We ran PBEsol on a neutral fluorine self-interstitial (Fᵢ) in trigonal Na₂RhF₆ in P3̄1m (supercell of 27 atoms) and found that its density of states within about 0.4 eV of the Fermi level is 0.510 states/eV per atom, its spin polarisation near the Fermi level is -66.26 %, its net spin moment of the cell is 4 μB and its largest spin moment on one atom is 0.653 μB.

When tetragonal Cu₄MnSe₄ in I4̄2m is calculated with TM, the density of states within about 0.4 eV of the Fermi level is 0.474 states/eV per atom, the spin polarisation near the Fermi level is 49.60 % and the largest spin moment on one atom is 3.537 μB.